Relaxed structures from a DFT study of Ta on Ni's site at the 1/2⟨110⟩ edge dislocation in Ni (Fm-3m)

They can include metastable forms and reference structures, such as a clean host or a free molecule. Learned potentials proposed many of the starting structures, and made any amorphous part.

The defect in the perfect supercell (Ni287Ta, net moment 180.4 μB), relaxed in RPBE with the first 48 atoms held:
288
Lattice="20.1097 0 0 10.0548 18.4719 0 0 0 8.7077" pbc="T T T"
Ni 5.027 6.157 0
Ni 7.541 6.157 0
Ni 10.055 6.157 0
Ni 12.569 6.157 0
Ni 8.798 2.052 0.726
Ni 16.339 8.21 0.726
Ni 18.853 8.21 0.726
Ni 21.367 8.21 0.726
Ni 18.853 14.367 0.726
Ni 7.541 4.105 1.451
Ni 10.055 4.105 1.451
Ni 17.596 10.262 1.451
Ni 20.11 10.262 1.451
Ni 8.798 0 2.177
Ni 6.284 6.157 2.177
Ni 8.798 6.157 2.177
Ni 11.312 6.157 2.177
Ni 18.853 12.315 2.177
Ni 15.082 8.21 2.903
Ni 17.596 8.21 2.903
Ni 20.11 8.21 2.903
Ni 22.623 8.21 2.903
Ni 8.798 4.105 3.628
Ni 18.853 10.262 3.628
Ni 5.027 6.157 4.354
Ni 7.541 6.157 4.354
Ni 10.055 6.157 4.354
Ni 12.569 6.157 4.354
Ni 8.798 2.052 5.08
Ni 16.339 8.21 5.08
Ni 18.853 8.21 5.08
Ni 21.367 8.21 5.08
Ni 18.853 14.367 5.08
Ni 7.541 4.105 5.805
Ni 10.055 4.105 5.805
Ni 17.596 10.262 5.805
Ni 20.11 10.262 5.805
Ni 8.798 0 6.531
Ni 6.284 6.157 6.531
Ni 8.798 6.157 6.531
Ni 11.312 6.157 6.531
Ni 18.853 12.315 6.531
Ni 15.082 8.21 7.257
Ni 17.596 8.21 7.257
Ni 20.11 8.21 7.257
Ni 22.623 8.21 7.257
Ni 8.798 4.105 7.982
Ni 18.853 10.262 7.982
Ni 0.023 0.038 0.008
Ni 2.528 0.007 0.001
Ni 5.035 0.003 0.002
Ni 7.544 0.002 0.001
Ni 10.052 0.002 0.001
Ni 12.561 0.003 0.003
Ni 15.068 0.008 0.001
Ni 17.572 0.039 0.008
Ni 15.081 6.161 -0.001
Ni 22.625 6.161 -0.001
Ni 7.539 12.3 0.005
Ni 10.057 12.299 0.005
Ni 12.568 12.313 0.001
Ni 15.083 12.314 -0.001
Ni 17.597 12.314 0
Ni 20.109 12.314 0
Ni 22.622 12.314 -0.001
Ni 25.137 12.314 0
Ni 1.275 2.082 0.731
Ni 3.777 2.056 0.727
Ni 6.287 2.054 0.727
Ni 11.309 2.054 0.727
Ni 13.819 2.057 0.727
Ni 16.321 2.082 0.731
Ni 18.853 2.069 0.722
Ni 6.284 8.207 0.727
Ni 8.798 8.206 0.728
Ni 11.313 8.207 0.728
Ni 13.825 8.211 0.727
Ni 23.881 8.211 0.727
Ni 11.311 14.368 0.727
Ni 13.829 14.367 0.723
Ni 16.342 14.366 0.724
Ni 21.364 14.367 0.724
Ni 23.876 14.367 0.723
Ni 26.394 14.368 0.727
Ni 8.797 14.331 0.754
Ni 17.595 4.114 1.447
Ni 20.111 4.114 1.448
Ni 12.588 16.422 1.45
Ni 25.118 16.422 1.45
Ni 2.52 4.115 1.453
Ni 5.03 4.107 1.452
Ni 12.566 4.107 1.452
Ni 15.076 4.115 1.453
Ni 7.54 10.255 1.455
Ni 10.056 10.255 1.455
Ni 12.569 10.262 1.453
Ni 15.083 10.262 1.451
Ni 22.623 10.262 1.451
Ni 25.137 10.262 1.453
Ni 10.079 16.421 1.484
Ni 15.093 16.42 1.452
Ni 17.599 16.42 1.452
Ni 20.106 16.42 1.452
Ni 22.613 16.42 1.452
Ni 27.626 16.421 1.484
Ni 1.27 0.008 2.177
Ni 3.778 0.003 2.179
Ni 6.288 0.001 2.179
Ni 11.308 0.002 2.179
Ni 13.818 0.003 2.179
Ni 16.326 0.009 2.177
Ni 18.853 0.002 2.166
Ni 3.772 6.159 2.177
Ni 13.824 6.159 2.177
Ni 16.339 6.161 2.177
Ni 18.853 6.161 2.175
Ni 21.367 6.161 2.177
Ni 8.798 12.288 2.2
Ni 11.31 12.314 2.179
Ni 13.827 12.314 2.175
Ni 16.34 12.314 2.176
Ni 21.365 12.314 2.176
Ni 23.879 12.314 2.175
Ni 26.395 12.314 2.179
Ni 2.519 2.056 2.905
Ni 5.03 2.054 2.905
Ni 7.542 2.053 2.904
Ni 10.054 2.053 2.904
Ni 12.565 2.054 2.904
Ni 15.077 2.057 2.905
Ni 17.594 2.057 2.892
Ni 20.112 2.056 2.892
Ni 5.027 8.21 2.904
Ni 7.54 8.206 2.905
Ni 10.055 8.206 2.905
Ni 12.568 8.21 2.904
Ni 10.058 14.363 2.918
Ni 12.574 14.366 2.9
Ni 15.086 14.366 2.901
Ni 17.597 14.366 2.902
Ni 20.108 14.366 2.902
Ni 22.62 14.366 2.901
Ni 25.132 14.366 2.899
Ni 27.648 14.363 2.918
Ni 3.773 4.107 3.63
Ni 6.285 4.105 3.629
Ni 11.31 4.106 3.629
Ni 13.823 4.107 3.63
Ni 16.339 4.106 3.626
Ni 18.853 4.115 3.619
Ni 21.367 4.106 3.626
Ni 6.284 10.261 3.631
Ni 8.798 10.253 3.637
Ni 11.312 10.261 3.631
Ni 13.828 10.26 3.627
Ni 16.34 10.261 3.627
Ni 21.365 10.262 3.627
Ni 23.878 10.26 3.627
Ni 11.349 16.419 3.628
Ni 13.839 16.419 3.628
Ni 16.344 16.42 3.628
Ni 18.853 16.419 3.628
Ni 21.361 16.419 3.628
Ni 23.866 16.42 3.628
Ni 26.357 16.42 3.628
Ni 28.908 16.42 3.628
Ni 0.003 0.004 4.338
Ni 17.593 0.004 4.338
Ni 2.519 0.001 4.357
Ni 5.031 0.001 4.356
Ni 7.542 0.001 4.355
Ni 10.054 0.001 4.355
Ni 12.565 0.001 4.356
Ni 15.077 0.001 4.356
Ni 15.083 6.157 4.353
Ni 17.595 6.161 4.352
Ni 20.11 6.161 4.352
Ni 22.623 6.157 4.353
Ni 7.539 12.311 4.364
Ni 10.057 12.311 4.364
Ni 12.574 12.31 4.351
Ni 15.085 12.312 4.352
Ni 17.597 12.314 4.353
Ni 20.109 12.314 4.353
Ni 22.62 12.313 4.352
Ni 25.132 12.311 4.351
Ni 1.255 2.053 5.077
Ni 3.772 2.053 5.081
Ni 6.285 2.053 5.081
Ni 11.311 2.053 5.081
Ni 13.824 2.053 5.081
Ni 16.34 2.053 5.077
Ni 18.853 2.08 5.056
Ni 6.284 8.206 5.08
Ni 8.798 8.206 5.081
Ni 11.312 8.206 5.08
Ni 13.826 8.208 5.08
Ni 23.879 8.208 5.079
Ni 8.798 14.365 5.09
Ni 11.325 14.359 5.079
Ni 13.833 14.364 5.077
Ni 16.343 14.366 5.078
Ni 21.363 14.366 5.078
Ni 23.873 14.365 5.077
Ni 26.381 14.359 5.079
Ni 2.514 4.105 5.804
Ni 5.028 4.105 5.806
Ni 12.568 4.105 5.806
Ni 15.082 4.105 5.804
Ni 17.595 4.112 5.801
Ni 20.11 4.112 5.801
Ni 7.54 10.253 5.809
Ni 10.056 10.253 5.809
Ni 12.575 10.252 5.803
Ni 15.085 10.26 5.804
Ni 22.621 10.26 5.804
Ni 25.131 10.252 5.803
Ni 10.079 16.418 5.772
Ni 12.588 16.416 5.806
Ni 15.093 16.419 5.804
Ni 17.599 16.419 5.804
Ni 20.107 16.419 5.804
Ni 22.613 16.419 5.804
Ni 25.118 16.417 5.806
Ni 27.626 16.419 5.772
Ni 1.257 -0.001 6.529
Ni 3.774 0 6.533
Ni 6.287 0 6.532
Ni 11.309 0.001 6.532
Ni 13.821 0 6.533
Ni 16.339 0 6.529
Ni 18.852 0.037 6.501
Ni 3.77 6.156 6.53
Ni 13.826 6.156 6.53
Ni 16.338 6.16 6.529
Ni 18.853 6.161 6.529
Ni 21.367 6.16 6.529
Ni 8.798 12.298 6.534
Ni 11.33 12.285 6.525
Ni 13.832 12.31 6.529
Ni 16.341 12.313 6.53
Ni 21.364 12.313 6.53
Ni 23.874 12.311 6.529
Ni 26.376 12.285 6.525
Ni 10.078 14.329 7.248
Ni 27.627 14.329 7.248
Ni 2.514 2.053 7.256
Ni 5.029 2.053 7.257
Ni 7.542 2.053 7.257
Ni 10.054 2.053 7.257
Ni 12.567 2.053 7.257
Ni 15.082 2.054 7.256
Ni 17.594 2.068 7.251
Ni 20.111 2.068 7.251
Ni 5.026 8.206 7.257
Ni 7.54 8.206 7.258
Ni 10.055 8.206 7.258
Ni 12.57 8.206 7.257
Ni 12.582 14.359 7.255
Ni 15.09 14.364 7.254
Ni 17.599 14.365 7.256
Ni 20.107 14.365 7.255
Ni 22.616 14.364 7.254
Ni 25.123 14.36 7.255
Ni 3.771 4.106 7.982
Ni 6.285 4.105 7.982
Ni 11.311 4.105 7.982
Ni 13.825 4.106 7.982
Ni 16.337 4.113 7.979
Ni 18.853 4.114 7.978
Ni 21.369 4.113 7.979
Ni 6.282 10.254 7.985
Ni 8.798 10.254 7.986
Ni 11.314 10.254 7.985
Ni 13.826 10.261 7.982
Ni 16.34 10.262 7.982
Ni 21.366 10.262 7.982
Ni 23.88 10.261 7.982
Ni 11.358 16.419 7.982
Ni 13.861 16.419 7.982
Ni 16.352 16.419 7.982
Ni 18.853 16.419 7.982
Ni 21.354 16.42 7.982
Ni 23.844 16.42 7.982
Ni 26.347 16.42 7.981
Ta 28.908 16.42 7.981
Ni 17.595 6.162 8.706
Ni 20.11 6.162 8.706
